1. InGaZnO₄ (amorphous, quench rate = 3 K/ps), Ga atom (bonded to 4 O at 1.83 to 1.92 Å), melt-quench model no. 1, without defects: LAK on r²SCAN geometries (remark: such values missed their lab check; a learned potential made the glass) nuclear quadrupole coupling constant C_Q of ⁷¹Ga 15.9 MHz